First-principles data

## Cd3ZnSTe3 [R3m, #160]
r2SCAN+D3(BJ) results
reciprocal of the direction-averaged inverse hole effective mass: 0.234 m₀

## Al6AsN5 [P31m, #157]
rMS-RPBEl results
remark: doubtful
reciprocal of the direction-averaged inverse hole effective mass: 1.676 m₀

## HHgCl3 [P-1, #2]
rVV10 results
remark: doubtful
reciprocal of the direction-averaged inverse hole effective mass: 1.701 m₀

## RbNaS [P-6m2, #187]
DFT-LDA results
reciprocal of the direction-averaged inverse hole effective mass: 0.680 m₀

## ZrPt2S5Se [Cm, #8]
SCAN+rVV10 results
reciprocal of the direction-averaged inverse hole effective mass: 0.363 m₀

## CaZn2P2 [P-3m1, #164]
DFT-LDA results
reciprocal of the direction-averaged inverse hole effective mass: 0.215 m₀

## MgZnSi2O6 [I222, #23]
optB86b-vdW+U results
remark: doubtful
reciprocal of the direction-averaged inverse hole effective mass: 2.753 m₀

## In2TiCl6 [C2/m, #12]
r2SCAN+rVV10 results
remark: doubtful
reciprocal of the direction-averaged inverse hole effective mass: 0.742 m₀

## NaAcSbH [P-6m2, #187]
WC results
reciprocal of the direction-averaged inverse hole effective mass: 0.743 m₀

## Mg4HfGeO8 [F-43m, #216]
MGGAC results
remark: doubtful
reciprocal of the direction-averaged inverse hole effective mass: 2.861 m₀

## P2Se5 [Fdd2, #43]
r2SCAN meta-GGA results
remark: doubtful
reciprocal of the direction-averaged inverse hole effective mass: 1.771 m₀

## Ba2AlTaO6 [Fm-3m]
vdW-DF-cx results
reciprocal of the direction-averaged inverse hole effective mass: 1.143 m₀
Hill shear modulus: 113.3 GPa
Hill-averaged Young's modulus: 279.4 GPa
C11: 287.7 GPa
C12: 118.2 GPa

## Cu2CaSnSe3S [Cm, #8]
DFT-LDA results
reciprocal of the direction-averaged inverse hole effective mass: 0.684 m₀

## Rb2KNa3F6 [C2, #5]
DFT-LDA results
remark: doubtful
reciprocal of the direction-averaged inverse hole effective mass: 2.648 m₀

## MgTlInZnF6 [F-43m]
DFT-LDA results
remark: doubtful
reciprocal of the direction-averaged inverse hole effective mass: 1.131 m₀

## NaLiMgTe2 [P3m1, #156]
r2SCAN meta-GGA results
reciprocal of the direction-averaged inverse hole effective mass: 0.697 m₀